First-principles data

## Mg$_6$SiSnGe in Imm2
HSE06 hybrid DFT results
calculated band gap: 0.49 eV

## PdCs$_2$I$_6$ in I4/mmm, (100) slab, 8.9 Å thick film
GGA-PBEsol results
calculated band gap: 0.72 eV

## Sn in P6/mmm
rev-vdW-DF2 results
calculated band gap: 0.00 eV
experiment: Sn (α, Fd-3m): band gap 0.0 eV (300 K)

## Al5P4Sb in Imm2
PBE0@PBE results
calculated band gap: 1.91 eV

## Ir$_2$P in Fm$\bar{3}$m, (111) slab, 9.7 Å thick film
RPBE results
calculated band gap: 0.00 eV

## ZrO$_2$ in Pnma
GGA-PBEsol results
calculated band gap: 4.26 eV
experiment: ZrO2 (phase not stated): band gap 5.8 eV (gate oxide)

## Ag$_2$S in Cmcm, (100) slab, 4.6 Å thick film
GGA-PBE results
calculated band gap: 2.06 eV
experiment: bulk Ag2S (P21/c): band gap 1.1 eV

## rutile GeO$_2$
HSE06@PBE results
calculated band gap: 3.32 eV
experiment: band gap 4.68 eV (rutile)